DFT results

ωB97M-V//ωB97X-D3(BJ) run on gaseous CuCp(OH2), name: aqua(cyclopentadienyl)copper finished: C 2p character of the orbital vacated on vertical ionization = 73 %, Cu 3d character of the orbital vacated on vertical ionization = 25 %, root-mean-square orbital radius r_rms of the electron removed by vertical ionization = 1.8 angstrom
ωB97M-V//ωB97X-D3(BJ) run on gaseous RhCp(cod), name: (1,5-cyclooctadiene)(cyclopentadienyl)rhodium finished: C 2p character of the orbital vacated on vertical ionization = 69 %, Rh 4d character of the orbital vacated on vertical ionization = 24 %, root-mean-square orbital radius r_rms of the electron removed by vertical ionization = 2.2 angstrom
ωB97M-V//ωB97X-D3(BJ) run on gaseous CF3CF=CH2, name: 2,3,3,3-tetrafluoropropene finished: C 2p character of the orbital vacated on vertical ionization = 77 %, F 2p character of the orbital vacated on vertical ionization = 18 %, fraction of the orbital vacated by vertical ionization not spanned by the occupied free-atom shells = 5 %, root-mean-square orbital radius r_rms of the electron removed by vertical ionization = 1.4 angstrom
ωB97M-V//ωB97X-D3(BJ) run on gaseous CMe2, name: dimethylcarbon (remark: a ground state's spin is unsure) finished: C 2p character of the orbital vacated on vertical ionization = 68 %, C 2s character of the orbital vacated on vertical ionization = 16 %, H 1s character of the orbital vacated on vertical ionization = 14 %, root-mean-square orbital radius r_rms of the electron removed by vertical ionization = 1.4 angstrom
ωB97M-V//ωB97X-D3(BJ) run on gaseous CH2=CHCN, name: acrylonitrile finished: C 2p character of the orbital vacated on vertical ionization = 72 %, N 2p character of the orbital vacated on vertical ionization = 26 %, root-mean-square orbital radius r_rms of the electron removed by vertical ionization = 1.8 angstrom
ωB97M-V//ωB97X-D3(BJ) run on gaseous Y(EtCp)3, name: tris(ethylcyclopentadienyl)yttrium finished: C 2p character of the orbital vacated on vertical ionization = 98 %, root-mean-square orbital radius r_rms of the electron removed by vertical ionization = 2.9 angstrom
ωB97M-V//ωB97X-D3(BJ) run on gaseous Ir(MeCp)(C2H4)2, name: bis(ethylene)(methylcyclopentadienyl)iridium finished: C 2p character of the orbital vacated on vertical ionization = 75 %, Ir 5d character of the orbital vacated on vertical ionization = 18 %, H 1s character of the orbital vacated on vertical ionization = 4 %, root-mean-square orbital radius r_rms of the electron removed by vertical ionization = 2.2 angstrom
ωB97M-V//ωB97X-D3(BJ) run on gaseous Sn(allyl)Cl3, name: (allyl)trichlorotin finished: C 2p character of the orbital vacated on vertical ionization = 78 %, Cl 3p character of the orbital vacated on vertical ionization = 10 %, root-mean-square orbital radius r_rms of the electron removed by vertical ionization = 2.1 angstrom
ωB97M-V//ωB97X-D3(BJ) run on gaseous CuCp(PF3), name: (cyclopentadienyl)(trifluorophosphine)copper finished: C 2p character of the orbital vacated on vertical ionization = 83 %, Cu 3d character of the orbital vacated on vertical ionization = 10 %, root-mean-square orbital radius r_rms of the electron removed by vertical ionization = 1.9 angstrom
ωB97M-V//ωB97X-D3(BJ) run on gaseous InPhCl2, name: dichloro(phenyl)indium finished: C 2p character of the orbital vacated on vertical ionization = 98 %, root-mean-square orbital radius r_rms of the electron removed by vertical ionization = 1.8 angstrom
ωB97M-V//ωB97X-D3(BJ) run on gaseous CHBr2, name: dibromomethyl radical finished: C 2p character of the orbital vacated on vertical ionization = 57 %, Br 4p character of the orbital vacated on vertical ionization = 38 %, root-mean-square orbital radius r_rms of the electron removed by vertical ionization = 1.7 angstrom
ωB97M-V//ωB97X-D3(BJ) run on gaseous B(tBu)Cl2, name: (tert-butyl)dichloroborane finished: C 2p character of the orbital vacated on vertical ionization = 45 %, Cl 3p character of the orbital vacated on vertical ionization = 29 %, H 1s character of the orbital vacated on vertical ionization = 13 %, B 2p character of the orbital vacated on vertical ionization = 6 %, root-mean-square orbital radius r_rms of the electron removed by vertical ionization = 2.1 angstrom
ωB97M-V//ωB97X-D3(BJ) run on gaseous SiMe3(acac), name: (acetylacetonato)trimethylsilane finished: C 2p character of the orbital vacated on vertical ionization = 65 %, O 2p character of the orbital vacated on vertical ionization = 30 %, root-mean-square orbital radius r_rms of the electron removed by vertical ionization = 1.8 angstrom
ωB97M-V//ωB97X-D3(BJ) run on gaseous CH2SiH3, name: silylmethyl radical finished: C 2p character of the orbital vacated on vertical ionization = 86 %, H 1s character of the orbital vacated on vertical ionization = 12 %, root-mean-square orbital radius r_rms of the electron removed by vertical ionization = 1.4 angstrom
ωB97M-V//ωB97X-D3(BJ) run on gaseous (CH2SiCl2)2, name: 1,1,3,3-tetrachloro-1,3-disilacyclobutane finished: C 2p character of the orbital vacated on vertical ionization = 49 %, Cl 3p character of the orbital vacated on vertical ionization = 38 %, Si 3p character of the orbital vacated on vertical ionization = 9 %, fraction of the orbital vacated by vertical ionization not spanned by the occupied free-atom shells = 4 %, root-mean-square orbital radius r_rms of the electron removed by vertical ionization = 2.3 angstrom
ωB97M-V//ωB97X-D3(BJ) run on gaseous NiH(acac), name: (acetylacetonato)hydridonickel (remark: spin-contaminated) finished: C 2p character of the orbital vacated on vertical ionization = 55 %, O 2p character of the orbital vacated on vertical ionization = 34 %, H 1s character of the orbital vacated on vertical ionization = 4 %, root-mean-square orbital radius r_rms of the electron removed by vertical ionization = 1.9 angstrom
ωB97M-V//ωB97X-D3(BJ) run on gaseous MgMe(OH), name: hydroxo(methyl)magnesium finished: C 2p character of the orbital vacated on vertical ionization = 78 %, Mg 3s character of the orbital vacated on vertical ionization = 10 %, root-mean-square orbital radius r_rms of the electron removed by vertical ionization = 1.3 angstrom
ωB97M-V//ωB97X-D3(BJ) run on gaseous CH3C≡CH, name: propyne finished: C 2p character of the orbital vacated on vertical ionization = 90 %, H 1s character of the orbital vacated on vertical ionization = 7 %, root-mean-square orbital radius r_rms of the electron removed by vertical ionization = 1.4 angstrom
ωB97M-V//ωB97X-D3(BJ) run on gaseous SiH3Et, name: ethylsilane finished: C 2p character of the orbital vacated on vertical ionization = 52 %, H 1s character of the orbital vacated on vertical ionization = 25 %, Si 3p character of the orbital vacated on vertical ionization = 20 %, root-mean-square orbital radius r_rms of the electron removed by vertical ionization = 1.7 angstrom
ωB97M-V//ωB97X-D3(BJ) run on gaseous ZnCl(dmp), name: chloro(3-dimethylaminopropyl)zinc finished: C 2p character of the orbital vacated on vertical ionization = 46 %, N 2p character of the orbital vacated on vertical ionization = 24 %, H 1s character of the orbital vacated on vertical ionization = 10 %, Zn 4s character of the orbital vacated on vertical ionization = 5 %, Cl 3p character of the orbital vacated on vertical ionization = 5 %, root-mean-square orbital radius r_rms of the electron removed by vertical ionization = 2.1 angstrom
ωB97M-V//ωB97X-D3(BJ) run on gaseous SiMe2(OSiMe3)2, name: octamethyltrisiloxane finished: C 2p character of the orbital vacated on vertical ionization = 53 %, O 2p character of the orbital vacated on vertical ionization = 30 %, H 1s character of the orbital vacated on vertical ionization = 4 %, C 2s character of the orbital vacated on vertical ionization = 4 %, Si 3p character of the orbital vacated on vertical ionization = 4 %, fraction of the orbital vacated by vertical ionization not spanned by the occupied free-atom shells = 4 %
ωB97M-V//ωB97X-D3(BJ) run on gaseous CBr, name: bromomethylidyne radical finished: C 2p character of the orbital vacated on vertical ionization = 75 %, Br 4p character of the orbital vacated on vertical ionization = 21 %, root-mean-square orbital radius r_rms of the electron removed by vertical ionization = 1.4 angstrom
ωB97M-V//ωB97X-D3(BJ) run on gaseous Ti(iPr)Cl3, name: trichloro(isopropyl)titanium finished: C 2p character of the orbital vacated on vertical ionization = 50 %, Ti 3d character of the orbital vacated on vertical ionization = 26 %, H 1s character of the orbital vacated on vertical ionization = 15 %, root-mean-square orbital radius r_rms of the electron removed by vertical ionization = 1.7 angstrom
ωB97M-V//ωB97X-D3(BJ) run on gaseous CH2SH, name: sulfanylmethyl radical finished: C 2p character of the orbital vacated on vertical ionization = 64 %, S 3p character of the orbital vacated on vertical ionization = 33 %, root-mean-square orbital radius r_rms of the electron removed by vertical ionization = 1.5 angstrom